Computed values

According to r2SCAN+U, Na2SrV3O9 (P21/c) has a nearest neighbours (V–O) of 1.62 Å, a nearest neighbours (Na–O) of 2.40 Å and a nearest neighbours (Sr–O) of 2.57 Å.
According to r²SCAN, Zr5RhZn4 (P4/mmm) has a nearest neighbours (Zr–Rh) of 2.84 Å and a nearest neighbours (Zr–Zn) of 2.87 Å.
According to r²SCAN, V2Pt9Al (P4/mmm) has a nearest neighbours (V–Pt) of 2.72 Å, a nearest neighbours (Pt–Al) of 2.75 Å and a nearest neighbours (Pt–Pt) of 2.75 Å.
According to r²SCAN, AlB₅Ni₁₂ (Immm) has a nearest neighbours (B–B) of 1.78 Å, a nearest neighbours (Ni–B) of 1.98 Å and a nearest neighbours (Ni–Al) of 2.39 Å.
At the r²SCAN level, Pt₅Rh₃ (P4/mmm) shows a nearest neighbours (Rh–Pt) of 2.74 Å.
According to r²SCAN, Sb₂Ti₈V (Immm) has a nearest neighbours (Ti–V) of 2.41 Å, a nearest neighbours (Ti–Ti) of 2.73 Å and a nearest neighbours (Ti–Sb) of 2.86 Å.
According to r²SCAN, Al₅LaNiPt (Imm2) has a nearest neighbours (Ni–Al) of 2.26 Å, a nearest neighbours (Pt–Al) of 2.40 Å and a nearest neighbours (La–Ni) of 3.24 Å.
According to r²SCAN, CuPd₁₄Ti (P4/mmm) has a nearest neighbours (Pd–Pd) of 2.70 Å, a nearest neighbours (Ti–Pd) of 2.70 Å and a nearest neighbours (Pd–Cu) of 2.71 Å.
According to r²SCAN, PdPt₂Rh (P4/mmm) has a nearest neighbours (Pt–Pt) of 2.76 Å and a nearest neighbours (Rh–Pd) of 2.76 Å.
According to r²SCAN, La2NiPt3Sn4 (P-4m2) has a nearest neighbours (Ni–Sn) of 2.62 Å, a nearest neighbours (Pt–Sn) of 2.62 Å and a nearest neighbours (La–Ni) of 3.43 Å.
At the r²SCAN level, Mg2NiRh5B2 (P4/mbm) shows a nearest neighbours (Rh–B) of 2.13 Å, a nearest neighbours (Ni–Rh) of 2.54 Å and a nearest neighbours (Mg–B) of 2.58 Å.
At the r²SCAN level, AgAu₂MgZn₂ (P3̄m1) shows a nearest neighbours (Au–Zn) of 2.61 Å and a nearest neighbours (Mg–Ag) of 2.82 Å.